cubic Mg2Ge(111) surface (film 11.0 angstroms in thickness) was studied in PBEsol+D3(BJ), where its electron affinity equals 2.9 eV.